r2SCAN run on monoclinic K2Mo3O10 [#15] finished: effective mass of electrons at an angle of 2° to the crystallographic c axis = 6.7 m_0, electron effective mass along [010] = 11 m_0
r2SCAN+rVV10 run on tetragonal Cs2PbAt2Cl2 [#139] finished: centre of gravity of the occupied At 6p states with respect to the top of the valence band = -0.86 eV, n(Cl 3p) per atom summed over filled states = 5.6, centre of gravity of the occupied Cl 3p states with respect to the top of the valence band = -2.86 eV
r2SCAN run on cubic CaCu4Ag [#216] finished: V_zz at the Ca nucleus = 0.00 ×10²¹ V/m², V_zz at the Cu nucleus = -5.02 ×10²¹ V/m², asymmetry parameter of the electric field gradient at Cu = 0.00, magnitude of the Cu quadrupole coupling constant = 26.7 MHz, highest-frequency Cu NQR line = 13.3 MHz, V_zz at the Ag nucleus = 0.00 ×10²¹ V/m²
r2SCAN run on monoclinic LiMg2ScSe4 [#10] finished: mean Bader effective charge Q_B of Li = 0.90 e, mean Bader effective charge Q_B of Mg = 1.69 e, mean Bader effective charge Q_B of Sc = 1.83 e, mean Bader effective charge Q_B of Se = -1.53 e